r²SCAN gives CsNaO3Zr (I4mm, #107) a ΔEf of -2.7 eV atom⁻¹. HSE predicts that Pb2ThO4 (P-3m1) has a ΔEf of -2.3 eV atom⁻¹. r²SCAN predicts that Li2Na4O12W3 (C2/c, #15) has a ΔEf of -2.3 eV atom⁻¹. r2SCAN+rVV10 gives F2HKMg (P4/mmm, #123) a ΔEf of -2.5 eV atom⁻¹. r²SCAN predicts that thortveitite-type As2Cd2O7 has a ΔEf of -1.4 eV atom⁻¹. r2SCAN+rVV10 gives PbHg2Br3Cl3 (R3) a ΔEf of -0.8 eV atom⁻¹. r²SCAN predicts that S4Y5 (R-3m, #166) has a ΔEf of -2.0 eV atom⁻¹. GGA-PBEsol gives O6PoTh2 (Imm2, #44) a ΔEf of -3.0 eV atom⁻¹. GGA-PBE gives BBeLi2 (P-3m1, #164) a ΔEf of 0.1 eV atom⁻¹. r²SCAN gives Sr(ClO2)(IO3) (Cm) a ΔEf of -1.0 eV atom⁻¹. r²SCAN gives AgBiCa (Pnma, #62) a ΔEf of -0.6 eV atom⁻¹. r²SCAN gives Br4CaTe2Y2 (C2/m, #12) a ΔEf of -2.0 eV atom⁻¹. HSE gives La2O4Zn (I4/mmm, #139) a ΔEf of -2.8 eV atom⁻¹. r2SCAN+rVV10 gives NaCrSe (P4/nmm) a ΔEf of -0.7 eV atom⁻¹. r²SCAN predicts that Ho3InN (Pm-3m, #221) has a ΔEf of -1.2 eV atom⁻¹. r2SCAN+rVV10 predicts that Ag2F8InRh (P-1, #2) has a ΔEf of -1.9 eV atom⁻¹. HSE06+D3 gives K5(NO2)(OH)4 (P1) a ΔEf of -1.3 eV atom⁻¹. r2SCAN+rVV10 predicts that B2F7Na (C2/c, #15) has a ΔEf of -3.1 eV atom⁻¹. r²SCAN gives InMg3Sb3 (P63mc, #186) a ΔEf of -0.3 eV atom⁻¹. r2SCAN+rVV10 gives C3Re2Sc2 (C2/m, #12) a ΔEf of -0.4 eV atom⁻¹. r2SCAN+rVV10 gives B2Rh3Th (P6/mmm, #191) a ΔEf of -0.8 eV atom⁻¹. optB86b-vdW gives BiO4Tl5 (C2/m, #12) a ΔEf of -0.7 eV atom⁻¹. HSE predicts that SrTa2O6 (P4/mmm) has a ΔEf of -3.1 eV atom⁻¹. r²SCAN predicts that ErNbO4 (I41/amd, #141) has a ΔEf of -3.4 eV atom⁻¹. r2SCAN+rVV10 predicts that Hg3Ge (R-3m) has a ΔEf of 0.1 eV atom⁻¹. r2SCAN+rVV10 predicts that AgAuCs3I5 (Pnma, #62) has a ΔEf of -1.1 eV atom⁻¹. r²SCAN gives AcBiO2Se (I4mm, #107) a ΔEf of -2.2 eV atom⁻¹. r²SCAN gives Fe2LiP2 (I4/mmm, #139) a ΔEf of -0.5 eV atom⁻¹. r2SCAN+rVV10 predicts that As3SrY3 (P4/mmm, #123) has a ΔEf of -1.5 eV atom⁻¹. r²SCAN predicts that O6Pb2SnTi (I4mm, #107) has a ΔEf of -2.0 eV atom⁻¹. HSE gives Sr4CaO(O2)4 (I4/mmm) a ΔEf of -2.0 eV atom⁻¹. r²SCAN predicts that BaF7LaPb (Imm2, #44) has a ΔEf of -3.8 eV atom⁻¹.